SevenNet-l3i5 (machine-learned potential) predicts that tetragonal MgRh2PtB in P4/mmm, no. 123 has an elastic stiffness constant C44 of 19.05 GPa, a ν (Hill average) of 0.389, an aggregate compressional wave velocity VP of 4.930 km/s, a polycrystalline shear wave velocity of 2.101 km/s and a ΘD (elastic) of 292.1 K.

PET-OMAD-S (machine-learned potential) predicts that trigonal Pt3Au2 in P-3m1, no. 164 has an elastic stiffness constant C44 of 18.34 GPa, a ν (Hill average) of 0.414, an aggregate compressional wave velocity VP of 3.696 km/s, a polycrystalline shear wave velocity of 1.419 km/s and a ΘD (elastic) of 191.0 K.

PBEsol predicts that CuGa2AsS2 in I-4m2 has an elastic stiffness constant C44 of 49.44 GPa, a ν (Hill average) of 0.293, an aggregate compressional wave velocity VP of 5.202 km/s, a polycrystalline shear wave velocity of 2.812 km/s and a ΘD (elastic) of 345.9 K.

PBEsol predicts that tetragonal CaPdTe in I4_1md, no. 109 has an elastic stiffness constant C44 of 11.19 GPa, a ν (Hill average) of 0.379, an aggregate compressional wave velocity VP of 3.827 km/s, a polycrystalline shear wave velocity of 1.687 km/s and a ΘD (elastic) of 195.5 K.

PBEsol predicts that trigonal Al3PBiSb in P3m1, no. 156 has an elastic stiffness constant C44 of 24.86 GPa, a ν (Hill average) of 0.284, an aggregate compressional wave velocity VP of 4.486 km/s, a polycrystalline shear wave velocity of 2.465 km/s and a ΘD (elastic) of 273.0 K.

PET-OMat-S (machine-learned potential) gives tetragonal BaTa2P2 in I4/mmm, no. 139 an elastic stiffness constant C44 of 41.79 GPa and a ν (Hill average) of 0.343.

PET-OMAD-S (machine-learned potential) predicts that Cd5S3Te2 in R3m has an elastic stiffness constant C44 of 12.75 GPa, a ν (Hill average) of 0.362, an aggregate compressional wave velocity VP of 3.598 km/s, a polycrystalline shear wave velocity of 1.672 km/s and a ΘD (elastic) of 184.0 K.

PET-OMAD-S (machine-learned potential) gives tetragonal ScTiCu4ZnAl in P4/mmm, no. 123 an elastic stiffness constant C44 of 78.54 GPa, a ν (Hill average) of 0.322, an aggregate compressional wave velocity VP of 5.208 km/s, a polycrystalline shear wave velocity of 2.667 km/s and a ΘD (elastic) of 372.4 K.

PBEsol predicts that Cd2Pt3Si in R-3m has an elastic stiffness constant C44 of 44.17 GPa, a ν (Hill average) of 0.345, an aggregate compressional wave velocity VP of 4.308 km/s, a polycrystalline shear wave velocity of 2.097 km/s and a ΘD (elastic) of 276.3 K.

PET-MAD-S 1.6 (machine-learned potential) predicts that KGaPH in P3m1 has an elastic stiffness constant C44 of 27.61 GPa, a ν (Hill average) of 0.214, an aggregate compressional wave velocity VP of 5.166 km/s, a polycrystalline shear wave velocity of 3.116 km/s and a ΘD (elastic) of 379.4 K.

PET-OMAD-S (machine-learned potential) gives tetragonal K2SCl4Br2 in I4/m, no. 87 an elastic stiffness constant C44 of 3.04 GPa, a ν (Hill average) of 0.325, an aggregate compressional wave velocity VP of 2.655 km/s, a polycrystalline shear wave velocity of 1.351 km/s and a ΘD (elastic) of 151.3 K.

SevenNet-l3i5 (machine-learned potential) gives hexagonal Nb4B2SnSb in P-6m2, no. 187 an elastic stiffness constant C44 of 51.48 GPa, a ν (Hill average) of 0.363, an aggregate compressional wave velocity VP of 5.082 km/s, a polycrystalline shear wave velocity of 2.354 km/s and a ΘD (elastic) of 308.7 K.